Simulation summary

At the GFN1-xTB (tight binding) level, boron nitride (Fmm2, #42) (under uniaxial strain of -3% in the [001] direction, other dimensions fixed) shows a lowest optical phonon frequency at Γ (imaginary shown as negative) of 614.2 cm⁻¹.

At the SevenNet-l3i5 (machine-learned potential) level, LiNa2CuSe2 (P-6m2, #187) (-1% biaxial strain parallel to (0001)) shows a lowest optical phonon frequency at Γ (imaginary shown as negative) of 54.05 cm⁻¹.

At the SevenNet-0 (machine-learned potential) level, a 2D slab of ordered W0.5Mo0.5O3 shows a lowest optical phonon frequency at Γ (imaginary shown as negative) of 50.14 cm⁻¹.

According to PBEsol, a 2D slab of germanium monosulfide has a lowest optical phonon frequency at Γ (imaginary shown as negative) of 84.62 cm⁻¹.